First-principles data

According to r²SCAN, LaPd5Sn (space group #123) has a reflectance at 450 nm of 54 %, a reflectance at 550 nm of 52 %, a reflectance at 633 nm of 55 % and a reflectance at 650 nm of 55 %.

According to r²SCAN, Zr2Ru5AlSi2 (space group #127) has a reflectance at 450 nm of 51 %, a reflectance at 550 nm of 49 %, a reflectance at 633 nm of 53 % and a reflectance at 650 nm of 52 %.

At the r²SCAN level, ZrZn8 (space group #139) shows a reflectance at 450 nm of 62 %, a reflectance at 550 nm of 61 %, a reflectance at 633 nm of 62 % and a reflectance at 650 nm of 63 %.

According to r²SCAN, ZrPdAl (space group #189) has a reflectance at 450 nm of 54 %, a reflectance at 550 nm of 59 %, a reflectance at 633 nm of 58 % and a reflectance at 650 nm of 59 %.

According to r²SCAN, ZrNbC2 (space group #166) has a reflectance at 450 nm of 40 %, a reflectance at 550 nm of 31 %, a reflectance at 633 nm of 28 % and a reflectance at 650 nm of 28 %.

At the r²SCAN level, Li4Ir2GaSi (space group #115) shows a reflectance at 450 nm of 58 %, a reflectance at 550 nm of 62 %, a reflectance at 633 nm of 64 % and a reflectance at 650 nm of 65 %.

At the r²SCAN level, Mg4Zn3 (space group #176) shows a reflectance at 450 nm of 86 %, a reflectance at 550 nm of 85 %, a reflectance at 633 nm of 83 % and a reflectance at 650 nm of 83 %.

According to r²SCAN, Sc2RhGe2 (space group #12) has a reflectance at 450 nm of 45 %, a reflectance at 550 nm of 48 %, a reflectance at 633 nm of 48 % and a reflectance at 650 nm of 48 %.

At the r²SCAN level, Ti4AlN2 (space group Cmcm) shows a reflectance at 450 nm of 50 %, a reflectance at 550 nm of 51 %, a reflectance at 633 nm of 51 % and a reflectance at 650 nm of 51 %.

At the r²SCAN level, LaYPtAg (space group #216) shows a reflectance at 450 nm of 48 %, a reflectance at 550 nm of 36 %, a reflectance at 633 nm of 38 % and a reflectance at 650 nm of 41 %.

At the r²SCAN level, YCu4Al8Si (space group #139) shows a reflectance at 450 nm of 57 %, a reflectance at 550 nm of 48 %, a reflectance at 633 nm of 47 % and a reflectance at 650 nm of 47 %.

At the r²SCAN level, LaY3Pt8 (space group #156) shows a reflectance at 450 nm of 54 %, a reflectance at 550 nm of 55 %, a reflectance at 633 nm of 53 % and a reflectance at 650 nm of 53 %.

According to r²SCAN, La6PtGa2 (space group P-62m) has a reflectance at 450 nm of 57 %, a reflectance at 550 nm of 61 %, a reflectance at 633 nm of 61 % and a reflectance at 650 nm of 62 %.

According to r²SCAN, Sr2MgZn2 (space group #127) has a reflectance at 450 nm of 56 %, a reflectance at 550 nm of 52 %, a reflectance at 633 nm of 71 % and a reflectance at 650 nm of 72 %.

At the r²SCAN level, LaNb2Ge2 (space group #139) shows a reflectance at 450 nm of 49 %, a reflectance at 550 nm of 53 %, a reflectance at 633 nm of 54 % and a reflectance at 650 nm of 54 %.

At the r²SCAN level, Ti2Pd3Zn (space group P4mm) shows a reflectance at 450 nm of 48 %, a reflectance at 550 nm of 46 %, a reflectance at 633 nm of 47 % and a reflectance at 650 nm of 47 %.

According to r²SCAN, TiAgB (space group #166) has a reflectance at 450 nm of 38 %, a reflectance at 550 nm of 53 %, a reflectance at 633 nm of 61 % and a reflectance at 650 nm of 64 %.

According to r²SCAN+rVV10, La2PbSe (space group I41/amd) has a reflectance at 450 nm of 34 %, a reflectance at 550 nm of 36 %, a reflectance at 633 nm of 34 % and a reflectance at 650 nm of 34 %.

At the r²SCAN level, Pd12Al3Sb (space group #123) shows a reflectance at 450 nm of 64 %, a reflectance at 550 nm of 61 %, a reflectance at 633 nm of 62 % and a reflectance at 650 nm of 62 %.

At the r²SCAN level, Y2RhAu3Ga4 (space group #115) shows a reflectance at 450 nm of 47 %, a reflectance at 550 nm of 51 %, a reflectance at 633 nm of 54 % and a reflectance at 650 nm of 56 %.

At the r²SCAN level, Co2HfGa (space group #123) shows a reflectance at 450 nm of 50 %, a reflectance at 550 nm of 47 %, a reflectance at 633 nm of 45 % and a reflectance at 650 nm of 45 %.

According to r²SCAN, Nb4InC2O (space group #187) has a reflectance at 450 nm of 46 %, a reflectance at 550 nm of 48 %, a reflectance at 633 nm of 53 % and a reflectance at 650 nm of 53 %.

At the r²SCAN level, Pd2HfGe (space group #63) shows a reflectance at 450 nm of 49 %, a reflectance at 550 nm of 49 %, a reflectance at 633 nm of 51 % and a reflectance at 650 nm of 52 %.

At the r²SCAN+rVV10 level, Ag2SnBi (space group #57) shows a reflectance at 450 nm of 75 %, a reflectance at 550 nm of 77 %, a reflectance at 633 nm of 79 % and a reflectance at 650 nm of 79 %.

At the r²SCAN level, Pt6Zn5In (space group #71) shows a reflectance at 450 nm of 49 %, a reflectance at 550 nm of 54 %, a reflectance at 633 nm of 57 % and a reflectance at 650 nm of 58 %.

At the r²SCAN level, Sr2MgAg2 (space group #12) shows a reflectance at 450 nm of 69 %, a reflectance at 550 nm of 72 %, a reflectance at 633 nm of 74 % and a reflectance at 650 nm of 74 %.

According to r²SCAN+rVV10, Cu2GeTe2 (space group #15) has a reflectance at 450 nm of 49 %, a reflectance at 550 nm of 52 %, a reflectance at 633 nm of 54 % and a reflectance at 650 nm of 53 %.

At the r²SCAN level, La2NiSi2 (space group #12) shows a reflectance at 450 nm of 45 %, a reflectance at 550 nm of 45 %, a reflectance at 633 nm of 47 % and a reflectance at 650 nm of 47 %.

At the r²SCAN level, ScMgZr2 (space group Pmm2) shows a reflectance at 450 nm of 54 %, a reflectance at 550 nm of 57 %, a reflectance at 633 nm of 59 % and a reflectance at 650 nm of 61 %.

At the r²SCAN level, Sr6Pd2Zn (space group #162) shows a reflectance at 450 nm of 49 %, a reflectance at 550 nm of 67 %, a reflectance at 633 nm of 69 % and a reflectance at 650 nm of 68 %.

At the r²SCAN level, Ti2IrCu (space group P4/mmm) shows a reflectance at 450 nm of 43 %, a reflectance at 550 nm of 48 %, a reflectance at 633 nm of 51 % and a reflectance at 650 nm of 51 %.

According to r²SCAN, Cr5Al8 (space group R3m) has a reflectance at 450 nm of 54 %, a reflectance at 550 nm of 55 %, a reflectance at 633 nm of 55 % and a reflectance at 650 nm of 55 %.